formula; symmetry; case; functional; remark; result
amorphous gallium zinc oxide with an atomic Ga:Zn ratio of 1:5; -; "O atom (bonded to 2 Ga and 1 Zn; 3.38 Å from the defect) at an O vacancy holding one H (charge +1; as H on metal; the missing O was bonded to 1 Ga and 3 Zn; nearest metals Zn at 1.5 Å, Zn at 2.1 Å, Zn at 2.1 Å, Ga at 2.4 Å and Zn at 3.4 Å)"; r2SCAN; "such values missed their lab check; a learned potential made the glass"; "¹⁷O quadrupole coupling C_Q (eQV_zz/h) 4.04 MHz; η (EFG) 0.28"
the gas-phase dissociative ionization e⁻ + InEt → In + C2H5⁺ + 2 e⁻; -; -; r²SCAN-D4//ωB97X-D3(BJ); not checked against measurements; 0 K thermochemical threshold energy 10.01 eV
wurtzite gallium nitride; P63mc; Pt_Ga, charge 0, spin 3/2, about C3v symmetry, nucleus: Ga with 4 N at 1.93 to 1.95 Å, 3.2 Å from the atom with the most spin, mean of 3 alike; PBEsol on HSE06 geometries; -; local spin population from Voronoi analysis 0.010 electrons
alpha-quartz silica; P3221; P_Si, net spin 0 μB at charge +1 and 1 μB at charge 0; DD-r²SCAN; "one charge is never the lowest (negative U); such values missed their lab check"; "Franck-Condon photoionization energy for electron release from charge 0 6.42 eV; vertical emission energy for radiative hole capture at charge state 0 4.16 eV"
low-density a-InGaZnO4 (ρ = 5.24 g/cm³); -; "In atom (with a share of the trapped electrons; neighbours O at 2.16, 2.19, 2.35 and 2.44 Å; nearest metal In at 2.97 Å; 4.5 Å from the defect) at interstitial H (charge -1; as a hydroxyl; nearest metals Zn at 2.5 Å, In at 2.7 Å, Zn at 2.7 Å, Ga at 3.0 Å and Zn at 3.2 Å)"; r2SCAN; "not checked against measurements; a learned potential made the glass; metals trap two of the electrons, and in HSE06 such forms are almost never as stable as charge +1; includes a lasting rearrangement of the glass; without the cell's charged background, about 0.2 eV higher per unit of positive charge; with the core hole its sign may differ"; "In 1s XPS binding energy shift (initial-state approximation) referenced to the mean of all In sites in the defect-free film -0.04 eV; ΔE_B(In 1s, initial state) with respect to the same site in the defect-free cell -0.07 eV"
silicon-I; -; Vac_Si–Ga_Si complex, charge 0, spin 1/2, about Cs symmetry, nucleus: Si with 3 Si at 2.37 to 2.44 Å, 3.73 Å from the atom with the most spin, mean of 2 alike; DD-PBE0 on HSE06 geometries; -; local spin population from Voronoi analysis 0.048 electrons
amorphous HfO2 with 6.7 OH per nm²; -; reaction O-H* + SiMe3(NHSiMe3) → O-SiMe3* + SiMe3(NH2) (SiMe3(NHSiMe3) = hexamethyldisilazane), 1.19 nm² cell, gas at 10 Pa; transition-state theory on optB88-vdW//r²SCAN+rVV10; "not checked against measurements; one patch of a glass that a learned potential made"; "Arrhenius-form activation energy for release of the gaseous product from the surface at 250 °C 0.91 eV; log10 of the desorption rate constant of the gaseous product in s⁻¹ at 250 °C 10.2"
Pca2₁ Hf0.5Zr0.5O2; -; (101) film at +3% biaxial strain, one quasi-random Hf16Zr16O64 cell; r²SCAN+rVV10; not checked against measurements; "tr(ε^S)/3 (static, relative) 28.1; clamped out-of-plane dielectric constant of the film (static) 25.3; average high-frequency dielectric constant ε_∞ 4.89; ε_aa(0) at fixed strain, a being the long axis 21.0; constant-strain static dielectric constant, b-axis component 31.5; static dielectric constant parallel to the polarization axis c at constant strain 31.9"